Calculated properties

formula & system & functional & remark & Si-Si bond length of the newly formed bond in the product [Å] & H–Si distance for the bond formed in the reaction, in the product [Å] \\
\hline
clean (001) surface of silicon with 2×1 periodicity & reaction Si3H8(g) → SiH(SiH3)2* + H* (dissociative adsorption) at neighbouring atoms of two dimers in one row (bare Si and bare Si), 2.36 nm² cell & r²SCAN+rVV10 & a state with two lone dangling bonds may have a lower, spin-polarized form & 2.34 & 1.49 \\